DFT results

We ran PBEsol on rhombohedral Fe₄CoGe₂ in R3̄m and found that its EPC constant λ for minority-spin electrons is 0.25 and its electron–phonon transport coupling constant λtr for minority-spin carriers is 0.24. We ran PBEsol+SOC on cubic Co₂PdTe₄ in Fd3̄m and found that its λep is 0.26, its Σλ_ν/λ for the three lowest phonon branches (ν = 1–3) is 21 %, its superconducting Tc is 0.00 K, its anisotropic superconducting transition temperature is 0.00 K, its γ (with electron-phonon mass enhancement) is 7.2 mJ/(K² mol of formula units) and its DOS at EF summed over both spin channels is 0.35 per eV per atom. When PdSb2 in Pa-3 is calculated with r2SCAN, the λep is 0.29, the Σλ_ν/λ for the three lowest phonon branches (ν = 1–3) is 23 %, the superconducting Tc is 0.00 K, the anisotropic superconducting transition temperature is 0.00 K, the γ (with electron-phonon mass enhancement) is 2.7 mJ/(K² mol of formula units) and the DOS at EF summed over both spin channels is 0.29 per eV per atom. In experiments on PdSb2 (Pa-3), the superconducting temperature is 1.25 K. We ran r2SCAN on tetragonal ScSn₂ in I4₁/amd and found that its λep is 0.52, its Σλ_ν/λ for the three lowest phonon branches (ν = 1–3) is 12 %, its superconducting Tc is 1.1 K, its anisotropic superconducting transition temperature is 1.3 K, its Tc (McMillan) is 1.3 K and its Tc (Allen-Dynes) is 1.3 K. We ran r2SCAN on LiRh2Si2 in P4/mbm and found that its λep is 0.38, its Σλ_ν/λ for the three lowest phonon branches (ν = 1–3) is 48 %, its superconducting Tc is 0.15 K, its anisotropic superconducting transition temperature is 0.33 K, its Tc (McMillan) is 0.20 K and its Tc (Allen-Dynes) is 0.20 K. When hexagonal HfSn₂ in P6₂22 is calculated with PBEsol+SOC, the λep is 0.34, the Σλ_ν/λ for the three lowest phonon branches (ν = 1–3) is 20 %, the superconducting Tc is 0.00 K, the anisotropic superconducting transition temperature is 0.00 K, the γ (with electron-phonon mass enhancement) is 3.9 mJ/(K² mol of formula units) and the DOS at EF summed over both spin channels is 0.42 per eV per atom. We ran r2SCAN on hexagonal Ho₂RhSi₃ in P6₃/mmc and found that its λep is 0.25, its Σλ_ν/λ for the three lowest phonon branches (ν = 1–3) is 5 %, its superconducting transition temperature neglecting 4f magnetic moments is 0.00 K, its anisotropic-gap critical temperature with the 4f electrons treated as non-magnetic is 0.00 K, its γ (with electron-phonon mass enhancement) is 4.1 mJ/(K² mol of formula units) and its DOS at EF summed over both spin channels is 0.23 per eV per atom. When tetragonal Sr₂IrPt₃Al₄ in P4̄m2 is calculated with r2SCAN, the λep is 0.33, the Σλ_ν/λ for the three lowest phonon branches (ν = 1–3) is 33 %, the superconducting Tc is 0.00 K, the anisotropic superconducting transition temperature is 0.00 K, the γ (with electron-phonon mass enhancement) is 13 mJ/(K² mol of formula units) and the DOS at EF summed over both spin channels is 0.41 per eV per atom. When hexagonal hafnium (Hf) in P6₃/mmc is calculated with r2SCAN, the λep is 0.79, the Σλ_ν/λ for the three lowest phonon branches (ν = 1–3) is 39 %, the superconducting Tc is 4.1 K, the anisotropic superconducting transition temperature is 4.2 K, the Tc (McMillan) is 4.3 K and the Tc (Allen-Dynes) is 4.5 K. When Hf (hcp, P63/mmc) is measured, the electron–phonon coupling constant is 0.41 (by McMillan's formula, from Tc and Debye temperature with mu* = 0.17) and the superconducting temperature is 0.128 K. We ran r2SCAN on orthorhombic Sr₃Al₂Sn₂ in Immm and found that its λep is 0.37, its Σλ_ν/λ for the three lowest phonon branches (ν = 1–3) is 9 %, its superconducting Tc is 0.12 K, its anisotropic superconducting transition temperature is 0.14 K, its Tc (McMillan) is 0.13 K and its Tc (Allen-Dynes) is 0.13 K. We ran r2SCAN on orthorhombic niobium metal (Nb) in Cccm and found that its λep is 0.90, its Σλ_ν/λ for the three lowest phonon branches (ν = 1–3) is 36 %, its superconducting Tc is 6.3 K, its anisotropic superconducting transition temperature is 6.4 K, its Tc (McMillan) is 6.6 K and its Tc (Allen-Dynes) is 7.0 K. Experiment gives Nb (Im-3m) an electron–phonon coupling constant of 1.16 (femtosecond pump-probe reflectivity) and a superconducting temperature of 9.22 K (zero-disorder value). When orthorhombic TbSnGe in Cmcm is calculated with r2SCAN, the λep is 0.48, the Σλ_ν/λ for the three lowest phonon branches (ν = 1–3) is 26 %, the superconducting transition temperature neglecting 4f magnetic moments is 0.74 K, the anisotropic-gap critical temperature with the 4f electrons treated as non-magnetic is 0.80 K, the superconducting transition temperature from the McMillan equation without 4f moments is 0.85 K and the superconducting transition temperature from the Allen–Dynes equation without 4f moments is 0.86 K. We ran PBEsol on monoclinic Pd₇Se₂ in P2₁/c and found that its λep is 0.40, its Σλ_ν/λ for the three lowest phonon branches (ν = 1–3) is 21 %, its superconducting Tc is 0.18 K, its anisotropic superconducting transition temperature is 0.20 K, its Tc (McMillan) is 0.22 K and its Tc (Allen-Dynes) is 0.22 K. We ran r2SCAN on cubic Dy₄Sb₃ in I4̄3d and found that its λep is 0.57, its Σλ_ν/λ for the three lowest phonon branches (ν = 1–3) is 14 %, its superconducting transition temperature neglecting 4f magnetic moments is 1.4 K, its anisotropic-gap critical temperature with the 4f electrons treated as non-magnetic is 1.5 K, its superconducting transition temperature from the McMillan equation without 4f moments is 1.5 K and its superconducting transition temperature from the Allen–Dynes equation without 4f moments is 1.5 K. We ran PBEsol+SOC on tetragonal pentatantalum trisilicide and found that its λep is 0.34, its Σλ_ν/λ for the three lowest phonon branches (ν = 1–3) is 14 %, its superconducting Tc is 0.00 K, its anisotropic superconducting transition temperature is 0.00 K, its γ (with electron-phonon mass enhancement) is 9.6 mJ/(K² mol of formula units) and its DOS at EF summed over both spin channels is 0.38 per eV per atom. When hexagonal Zr₂Fe₃Si in P6₃/mmc is calculated with PBEsol, the EPC constant λ for minority-spin electrons is 0.29 and the electron–phonon transport coupling constant λtr for minority-spin carriers is 0.29.